Computed values

At the DFT (PBEsol) level, Al$_2$Ga$_2$PAs$_2$Sb [P1] shows a Vickers hardness (empirical estimate) of 5.940 GPa, a longitudinal speed of sound in a polycrystal of 5.253 km/s, a transverse speed of sound in a polycrystal of 2.996 km/s and an elastic Debye temperature of 346.1 K.
According to DFT (PBEsol), GaAl$_4$P$_4$N [P1] has a Vickers hardness (empirical estimate) of 8.097 GPa, a longitudinal speed of sound in a polycrystal of 7.671 km/s, a transverse speed of sound in a polycrystal of 4.282 km/s and an elastic Debye temperature of 542.4 K.